Compound, Symmetry, Case, lab value, Theory, Remark, Calculated smallest direct gap [eV]
KO2Cl, Cmcm, -, -, hybrid DFT (HSE06), -, 4.730
Sn2CaSrO6, Imm2, in the unit cell of SrPbSn2O6, -, hybrid DFT (HSE06), -, 3.373
gamma-InSe, R3m, +2.25% shear strain between [1-100] and [11-20], "unstrained InSe (rhombohedral, R3m): smallest direct gap = 1.35 eV", r2SCAN+D3(BJ), -, 0.826
AlInSTe, Pm, (001)-plane biaxial strain: +0.5%, -, DFT (LDA), -, 1.291
Ga4PAs2Sb, I-4, -, -, r2SCAN+rVV10+SOC, -, 0.671
Sr2Lu2Cu2Se3S3, Cm, +3% uniaxial strain along [010], -, HSE03+SOC, -, 2.144
HfGeO4, Cmmm, -, -, WC, -, 1.613
CaPbO2S, P4mm, on the lattice of CaSnO2S, -, DFT (PBEsol), doubtful: the gap is so narrow that the bands may be crossed or inverted, 0.113
WBaSe4, I41/amd, (001)-plane biaxial strain: +1%, -, DD-RSH-CAM, -, 2.332
Ge2BiSbS5, Cm, in the unit cell of Ge2BiSbSe5, -, MGGAC, -, 1.027
NaTe, R3m, -, -, M06-2X, -, 3.245
rock-salt CaO, Fm-3m, (111)-plane biaxial strain: +0.8%, "unstrained CaO (NaCl type, Fm-3m): smallest direct gap = 6.88 eV (single crystal, 2 K, direct gap at X point)", N12, -, 4.008